DFT results

O vacancy with added N near the interface of amorphous Al2O3 on β-Ga2O3(-201), 0.7 Å into the amorphous Al2O3 from interface 2
functional: HISS
remark: one site in one model; a metastable level in HSE06; includes a wider rearrangement of the stack; an unsure charge correction; the same calculation in HSE06 missed its lab check
transition level above valence band of β-Ga2O3 (+5/+4): 2.42 eV